{"formula": "RbY2TlSe4", "sg": "P-6m2", "xc": "DFT (PBEsol)", "Debye temperature (elastic) [K]": 221.7}
{"formula": "BaGa2S2Te2", "sg": "Cccm", "xc": "PET-MAD-S 1.6 (machine-learned potential)", "Debye temperature (elastic) [K]": 194.0}
{"formula": "MgCd2HgTe4", "sg": "Pm", "xc": "PBE0", "Debye temperature (elastic) [K]": 163.9}
{"formula": "Y4Sc2C3", "sg": "C2/m", "xc": "DFT (PBEsol)", "Debye temperature (elastic) [K]": 311.5}
{"formula": "AgTlTe", "sg": "P-6m2", "xc": "DFT (PBEsol)", "Debye temperature (elastic) [K]": 129.0}
{"formula": "Ni2CuAl3", "sg": "Cmmm", "xc": "DFT (PBEsol)", "Debye temperature (elastic) [K]": 496.3}
{"formula": "Cd6HgS6Se", "sg": "R3m", "xc": "DFT (PBEsol)", "Debye temperature (elastic) [K]": 203.4}
{"formula": "TiNbP2", "sg": "P-3m1", "xc": "hybrid DFT (HSE06)", "Debye temperature (elastic) [K]": 592.3}
{"formula": "MgInP", "sg": "P3m1", "xc": "DFT (PBEsol)", "Debye temperature (elastic) [K]": 280.3}
{"formula": "AlGeO3", "sg": "P-31m", "xc": "optPBE-vdW", "Debye temperature (elastic) [K]": 588.8}
{"formula": "In3GaPSb3", "sg": "R3m", "xc": "DFT (PBEsol)", "Debye temperature (elastic) [K]": 221.2}
{"formula": "Ba2HgS2Br2", "sg": "C2/m", "xc": "HISS+SOC", "Debye temperature (elastic) [K]": 99.95}
{"formula": "Cd2Hg2S3Te", "sg": "Pm", "xc": "DFT (PBEsol)", "Debye temperature (elastic) [K]": 164.5}
{"formula": "CdHg2ZnS4", "sg": "Cm", "xc": "MACE-MPA-0 (machine-learned potential)", "Debye temperature (elastic) [K]": 198.4}
{"formula": "NbRuAl2", "sg": "P4/mmm", "xc": "DFT (PBEsol)", "Debye temperature (elastic) [K]": 508.0}
{"formula": "Sc2TiZn", "sg": "P4/mmm", "xc": "hybrid DFT (HSE06)", "Debye temperature (elastic) [K]": 438.6}